formula; symmetry; theory; ΔE (vs. P42/mmc phase) [meV/atom]
PdO; F-43m; MACE-MPA-0 (machine-learned potential); 605.7